Calculated properties

Q: What does GGA-PBEsol give for HfTiSe4 (P21)?
A: The ΔHf is -1.09 eV/atom.

Task: estimate the SCAN result for RbCaSbI6 (P312) (remark: doubtful: it includes the strain energy of another functional's geometry).
Answer: ΔHf -1.30 eV/atom

Task: estimate the WC result for GeN3Cl (P2_1/m) (remark: doubtful: it includes the strain energy of another functional's geometry).
Answer: ΔHf 0.13 eV/atom

Task: estimate the r²SCAN result for K3Au2I (P4/mmm).
Answer: ΔHf -0.78 eV/atom

Task: estimate the SCAN+rVV10 result for Cs2AcLaTeS3 (Pm).
Answer: ΔHf -2.06 eV/atom

Task: estimate the LDA result for Ba2Ga2O5 (C2/m) (remark: doubtful: it includes the strain energy of another functional's geometry).
Answer: ΔHf -2.60 eV/atom

Q: What does r²SCAN give for TaS (P63/mmc)?
A: The ΔHf is -0.81 eV/atom.

Task: estimate the WC result for MoZnAl2 (I-4m2).
Answer: ΔHf -0.27 eV/atom

Task: estimate the SOGGA11 result for Sc2TiPt3 (Immm).
Answer: ΔHf -1.20 eV/atom

Task: estimate the r²SCAN result for TiCu3S4 (P-43m).
Answer: ΔHf -0.77 eV/atom

Task: estimate the GGA-PBEsol result for TiIr6Rh (Fm-3m).
Answer: ΔHf -0.37 eV/atom

Task: estimate the LDA result for Ga2CO (I-42d).
Answer: ΔHf -0.67 eV/atom